model ruthenium native oxide, disordered RuO2 on Ru(0001), OH density 3.8 per nm², HfCl4 adsorbed on a full inhibitor layer of bis(dimethylamino)dimethylsilane (bound by SiMe2(NMe2)2 + H* → SiC4H12N* + C2H7N; 1.9 per nm²), less one molecule per cell,, in-plane cell area 1.57 nm² / rev-vdW-DF2//r2SCAN+rVV10 (remark: not checked against measurements; its electronic state is in doubt; one patch of a glass that a learned potential made) / molecular adsorption energy (negative if bound) -1.74 eV
amorphous InGaZnO4, In atom (bonded to 4 O and 1 H; to 5 O without the defect; 2.00 Å from the defect) at an O vacancy holding one H (charge +1; as H on metal; the missing O was bonded to 2 In and 1 Zn; nearest metals In at 2.0 Å, In at 2.2 Å, Zn at 2.6 Å, Ga at 3.4 Å and Ga at 3.6 Å) / HSE06 on r2SCAN geometries (remark: such values missed their lab check, which had only other elements; a learned potential made the glass; includes a lasting rearrangement of the glass) / quadrupole coupling C_Q of ¹¹⁵In -166 MHz
alpha-NbO2 (space group I41/a), Ar(i) / r2SCAN (remark: this charge state isn't settled) / distance from the Ar atom to its nearest neighbour, O (charge +2) 2.35 Å / distance from the Ar atom to its nearest neighbour, O (charge -2) 2.39 Å
gaseous Co(acac)(cod), acac: acetylacetonato, cod: 1,5-cyclooctadiene / PBE0-D3(BJ) (remark: a ground state's spin is unsure) / energy of the singlet relative to the triplet 16.1 kJ/mol
gaseous ZnMe(OMe), name: methoxo(methyl)zinc / ωB97M-V without VV10//ωB97X-D3(BJ) / dipole moment 1.58 D
C-type Dy2O3, F(i) / DD-RSH-CAM / distance from the F atom to its nearest neighbour, O (charge +1) 1.42 Å / distance from the F atom to its nearest neighbour, Dy (charge 0) 2.33 Å / distance from the F atom to its nearest neighbour, Dy (charge -1) 2.33 Å
one Ne atom on free-standing pristine monolayer 1T-HfS2 / r2SCAN+rVV10 (remark: r2SCAN+rVV10 missed its lab check on the few such cases measured) / adsorption energy (in its physisorption well, negative if bound) -0.051 eV
isolated Si⁰–Ar⁰ atom pair, lowest electronic state found, unrestricted calculation / scalar-relativistic r2SCAN / expectation value of S² (2.8 Å apart) 2.01
gas-phase dissociative ionization e⁻ + As(vinyl) → As + C2H3⁺ + 2 e⁻ / ωB97M-V//ωB97X-D3(BJ) (remark: not checked against measurements) / thermochemical threshold energy at 0 K 11.33 eV
amorphous Al2O3 with 7.2 OH per 100 Å² of surface, reaction O-H* + MoO2Cl2 → O-MoO2Cl* + HCl at a full inhibitor layer of hexamethyldisilazane (bound by SiMe3(NHSiMe3) + H* → SiC3H9* + SiC3H11N; 2.7 per nm²), less one molecule per cell,, A = 1.11 nm², P = 10 Pa / transition-state theory on rev-vdW-DF2//r2SCAN+rVV10 (remark: not checked against measurements; one patch of a glass that a learned potential made; the slab has a lower form; with estimated vibrations) / Arrhenius activation energy of the reaction from the adsorbed state (400 °C) 1.08 eV / log10 of the rate constant of the reaction from the adsorbed state in s⁻¹ (400 °C) 5.1 / log10 of the reverse rate constant in s⁻¹ (400 °C) 8.5 / Arrhenius activation energy of desorption of the gaseous product (400 °C) 0.33 eV / log10 of the rate constant of desorption of the gaseous product in s⁻¹ (400 °C) 13.1 / log10 of the reaction probability per collision (400 °C) -5.6
the reaction SiIOCH(CH2N(CH3)2)(CH3)* → SiOCH(CH2N(CH3)2)(CH3)* + I* on Si-terminated NiSi2(111) / harmonic transition-state theory on rev-vdW-DF2 (remark: this method missed its lab check on barriers; close to its periodic image, so may depend on the cell's size) / log10 of the forward rate constant in s⁻¹ (200 °C) 12.3 / log10 of the forward rate constant in s⁻¹ (300 °C) 12.3 / log10 of the forward rate constant in s⁻¹ (400 °C) 12.4 / log10 of the backward rate constant in s⁻¹ (300 °C, per site at unit coverages) 10.6
monoclinic ZrO2(-111), hydroxylated (4.5 bridging OH per nm²), reaction O-H* + Ru(dmpd)2 → O-Ru(dmpd)* + Hdmpd (Ru(dmpd)2 = bis(2,4-dimethylpentadienyl)ruthenium), in-plane cell area 1.33 nm² / r2SCAN+rVV10 / H-C distance at the transition state (a bond that the reaction forms) 1.12 Å / Ru-O distance at the transition state (a bond that the reaction forms) 3.03 Å / O-H distance at the transition state (a bond that the reaction breaks) 1.90 Å / Ru-C distance at the transition state (a bond that the reaction breaks, shortest of 5) 2.20 Å / Ru-C distance at the transition state (a bond that the reaction breaks, longest of 5) 2.68 Å / lower bound on the transition state's imaginary frequency 106 cm-1